DFT results

crystal  space group  case  theory  quadrupole coupling eQVzz/h of ⁶⁹Ga [MHz]  net spin on the atom (in its Voronoi cell) [electrons]
wurtzite GaN  P63mc, #186  K incorporated on the Ga sublattice (KGa), charge -1, spin 1/2, about Cs symmetry, nucleus: Ga with 4 N at 1.93 to 1.95 Å, 4.59 Å from the atom with the most spin, mean of 2 alike  r2SCAN on HSE06 geometries  -3.52  0.004